Computed values

ωB97M-V//ωB97X-D3(BJ) gives gaseous AlMe2I (name: iododimethylaluminium) an aluminum 3p content of the orbital containing the added electron in the relaxed negative ion of 46 %, an aluminum 3s content of the orbital containing the added electron in the relaxed negative ion of 22 %, an iodine 5p content of the orbital containing the added electron in the relaxed negative ion of 7 %, a carbon 2p content of the orbital containing the added electron in the relaxed negative ion of 6 %, a hydrogen 1s content of the orbital containing the added electron in the relaxed negative ion of 5 % and a weight of the relaxed anion's excess-electron orbital outside the span of the occupied free-atom shells of 11 %. ωB97M-V//ωB97X-D3(BJ) gives gaseous AlH2(OSiH3) (name: dihydrido(siloxo)aluminium) an aluminum 3p content of the orbital containing the added electron in the relaxed negative ion of 67 %, an aluminum 3s content of the orbital containing the added electron in the relaxed negative ion of 15 %, a hydrogen 1s content of the orbital containing the added electron in the relaxed negative ion of 7 %, an oxygen 2p content of the orbital containing the added electron in the relaxed negative ion of 4 %, a weight of the relaxed anion's excess-electron orbital outside the span of the occupied free-atom shells of 6 % and a r_rms of the extra electron's orbital in the relaxed anion of 2.2 Å. ωB97M-V//ωB97X-D3(BJ) predicts that gaseous AlMe2(CH2tBu) (name: dimethyl(neopentyl)aluminium) (remark: the ion is at best metastable) has an aluminum 3p content of the orbital containing the added electron in the relaxed negative ion of 50 %, an aluminum 3s content of the orbital containing the added electron in the relaxed negative ion of 14 %, a hydrogen 1s content of the orbital containing the added electron in the relaxed negative ion of 9 %, a carbon 2p content of the orbital containing the added electron in the relaxed negative ion of 6 %, a carbon 2s content of the orbital containing the added electron in the relaxed negative ion of 4 % and a weight of the relaxed anion's excess-electron orbital outside the span of the occupied free-atom shells of 16 %. ωB97M-V//ωB97X-D3(BJ) gives gaseous AlMe2Br (name: bromodimethylaluminium) an aluminum 3p content of the orbital containing the added electron in the relaxed negative ion of 45 %, an aluminum 3s content of the orbital containing the added electron in the relaxed negative ion of 22 %, a carbon 2p content of the orbital containing the added electron in the relaxed negative ion of 6 %, a bromine 4p content of the orbital containing the added electron in the relaxed negative ion of 6 %, a hydrogen 1s content of the orbital containing the added electron in the relaxed negative ion of 6 % and a weight of the relaxed anion's excess-electron orbital outside the span of the occupied free-atom shells of 12 %. ωB97M-V//ωB97X-D3(BJ) predicts that gaseous AlHFCl (name: chlorofluorohydridoaluminium) has an aluminum 3p content of the orbital containing the added electron in the relaxed negative ion of 46 %, an aluminum 3s content of the orbital containing the added electron in the relaxed negative ion of 27 %, a hydrogen 1s content of the orbital containing the added electron in the relaxed negative ion of 7 %, a chlorine 3p content of the orbital containing the added electron in the relaxed negative ion of 7 %, a weight of the relaxed anion's excess-electron orbital outside the span of the occupied free-atom shells of 9 % and a r_rms of the extra electron's orbital in the relaxed anion of 2.0 Å.